Calculated properties

1. SnSiO4 in C2, uniaxial strain ε = +0.75% along [010]: MACE-MPA-0 (machine-learned potential) average volume per atom 19 Å³ per atom